Calculated properties

the reaction cyclo[CH(SiI)CHCHCHCH]* → cyclo[CH(Si)CHCHCHCH]* + I* on Si-terminated Mo5Si3(110) / rev-vdW-DF2 (remark: this method missed its lab check; a bond is so stretched that an adsorbate may be little more than its pieces; the barrier may be far too high, as the path may not begin at the reactant's lowest pose) / activation barrier from the adsorbed reactant: 0.63 eV
a-In-Zn-O (cation ratio In:Zn = 1:2), O atom (bonded to 4 Zn; 3.10 Å from the defect) at an O vacancy holding one H (charge +1; as H on metal; the missing O was bonded to 4 Zn; nearest metals Zn at 1.9 Å, Zn at 1.9 Å, Zn at 2.0 Å, Zn at 2.5 Å and Zn at 3.5 Å) / LAK on r2SCAN geometries (remark: such values missed their lab check; a learned potential made the glass; the sign means little, as η is near 1) / quadrupole coupling C_Q of ¹⁷O: -1.87 MHz